At the DFT (PBE) level, Sn2CuAu(001) (Pnnm, orthorhombic) (4.4 Å thin film) shows an average nearest-neighbour interatomic distance of 2.684 angstrom, a film thickness t from the outermost nuclear positions of 2.455 angstrom and a min. internuclear distance of 2.665 angstrom.
According to DFT (PBE), Hf3Sc(0001) (P63/mmc, hexagonal) (5.0 Å thin film) has an average nearest-neighbour interatomic distance of 2.925 angstrom, a film thickness t from the outermost nuclear positions of 2.739 angstrom and a min. internuclear distance of 2.890 angstrom.
According to DFT (r2SCAN), MoTi (Cmmm, orthorhombic) has an average DOS within approximately ±0.4 eV of the Fermi level of 1.091 states/eV per atom.
At the DFT (PBEsol) level, ordered Cd0.5Zn0.5O(11-20) (R3m, rhombohedral) (10.1 Å thin film) shows an average nearest-neighbour interatomic distance of 1.974 angstrom, a film thickness t from the outermost nuclear positions of 8.891 angstrom and a min. internuclear distance of 1.854 angstrom.
At the DFT (r2SCAN) level, Li2Ba2CS(11-20) (P-6m2, hexagonal) (8.3 Å thin film) shows a calculated Eg of 0.29 eV.
At the DFT (PBEsol) level, Cd substituting for Ga (site 2 of 2) in In2Ga2AlSb5 (C2) (1 in 6) shows a calculated HOMO-LUMO gap of 0.000 eV.
According to rev-vdW-DF2, an isolated sheet of α-GeSe (layer count 2) has an average nearest-neighbour interatomic distance of 2.553 angstrom, a thickness excluding van der Waals radii of 8.125 angstrom and an average spacing between adjacent layers of 5.549 angstrom.
According to r²SCAN+D3(BJ), the (110) surface of LaSO (Cmce) (13.4 Å film) has a VBM depth below vacuum of 3.69 eV.
At the DFT (PBEsol) level, ordered Hf0.5Zr0.5O2(001) (P21/c, monoclinic) (8.0 Å thin film) shows a VBM depth below vacuum of 6.39 eV.
At the PBE+D3(BJ) level, a neutral molybdenum vacancy in MoSSe (P63mc, hexagonal) (24-atom supercell) (remark: doubtful: the moment doesn't fit the electron count, so bands are partly filled on this k-mesh) shows a total spin magnetic moment of the cell of 1.494 μB and a maximum site-projected spin moment of 0.203 μB.
At the PET-MAD-S 1.6+D3(BJ) (machine-learned potential) level, InSc2Y2N5(100) (C2/m, monoclinic) (14.3 Å thin film) shows a surface energy γ of 3.52 J/m^2.
According to HSE06@PBE, a sheet of SnGeSe2 (P21/m) (2 layers) has a VBM depth below vacuum of 4.94 eV.
As measured, AlZr2 (phase not stated) has a band gap of 0 eV (metallic, no gap). At the DFT (PBE) level, AlZr2 (I4/mcm, tetragonal) shows a calculated Eg of 0.00 eV.
According to PET-OMat-S (machine-learned potential), a neutral selenium self-interstitial in ordered CdSe0.5Te0.5 (P-4m2, tetragonal) ((001) biaxial strain ε = +2%, 32-atom cell, relative to the pure elements) has a defect formation energy of 0.96 eV.
At the hybrid DFT (HSE06) level, Na2KCl3(010) (Immm, orthorhombic) (14.8 Å thin film) shows a VBM depth below vacuum of 7.42 eV.
At the DFT (PBEsol) level, a neutral tin vacancy (next to 4 Sn) in ordered Sn0.5Ge0.5 (P3m1, trigonal) (32-atom supercell) shows a mean outward displacement of first-shell atoms from the defect site of -0.596 angstrom and a maximum host-atom displacement of 0.639 angstrom.
At the HSE06@PBE level, a (110) film of NaCl (about 8 Å thick, with K for the outermost Na) shows an EA of 1.03 eV.
According to DFT (PBEsol), a cadmium-for-aluminum substitution in S-Al2CuMg (1 out of 16) has a ΔE_sub of 0.43 eV.
At the DFT (LDA) level, AgTi2(110) (I4/mmm, tetragonal) (4.0 Å thin film) shows a vacuum work function of 4.12 eV.
According to DFT (PBEsol), ordered Zn0.25Cd0.75O (Pm-3m, cubic) (remark: doubtful: the cell and its end members may not have kept one structure) has an E_mix (ref. CdO and ZnO, both Fm-3m) of 72.27 meV per atom.
According to DFT (r2SCAN), the (001) surface of rock-salt GeC (Fm-3m) (6.5 Å film) has a surface energy γ of 0.86 J/m^2.
According to PBEsol+U, the (010) surface of GdYGe2 (Amm2) (4.3 Å film) (remark: doubtful: it includes the strain energy of another functional's geometry) has a surface energy γ of 1.80 J/m^2.
According to PET-OMat-S (machine-learned potential), a bromine-for-sulfur substitution (next to 2 Pd and 1 Pt) in PdPtTe2S2 (Pm, monoclinic) (1 out of 8) (remark: doubtful: it includes the strain energy of another functional's geometry) has a ΔE_sub of -0.05 eV.
At the MS2 level, PbNbO3 (Pm-3m) shows an average DOS within approximately ±0.4 eV of the Fermi level of 0.379 states/eV per atom.